DFT results

Task: estimate the r²SCAN result for La2CuN2F2 in I4/mmm, #139.
Answer: absorption of a small sphere in water (400 to 700 nm) 12 μm²/μm³ and absorption of a small sphere in water (700 to 1350 nm) 20 μm²/μm³

Task: estimate the r²SCAN result for Sc8C2N3 in C2/m, #12.
Answer: absorption of a small sphere in water (400 to 700 nm) 17 μm²/μm³ and absorption of a small sphere in water (700 to 1350 nm) 7.2 μm²/μm³

Task: estimate the r²SCAN result for NdNiGa2 in Cmmm, #65.
Answer: absorption of a small sphere in water (400 to 700 nm) 21 μm²/μm³ and absorption of a small sphere in water (700 to 1350 nm) 6.9 μm²/μm³

Task: estimate the r²SCAN result for SrNi6Si4 in P-6m2.
Answer: absorption of a small sphere in water (400 to 700 nm) 19 μm²/μm³ and absorption of a small sphere in water (700 to 1350 nm) 7.1 μm²/μm³

Task: estimate the r²SCAN result for CaPd4Au8 in I4/mmm, #139.
Answer: absorption of a small sphere in water (400 to 700 nm) 20 μm²/μm³ and absorption of a small sphere in water (700 to 1350 nm) 6.1 μm²/μm³

Task: estimate the r²SCAN result for SrY3Rh8 in R3m, #160.
Answer: absorption of a small sphere in water (400 to 700 nm) 15 μm²/μm³ and absorption of a small sphere in water (700 to 1350 nm) 2.8 μm²/μm³

Task: estimate the r²SCAN result for Ca2Au3InGe4 in P-4m2, #115.
Answer: absorption of a small sphere in water (400 to 700 nm) 14 μm²/μm³ and absorption of a small sphere in water (700 to 1350 nm) 6.8 μm²/μm³

Q: What does r²SCAN give for ScZrIrAg in F-43m, #216?
A: The absorption of a small sphere in water (400 to 700 nm) is 19 μm²/μm³ and the absorption of a small sphere in water (700 to 1350 nm) is 7.0 μm²/μm³.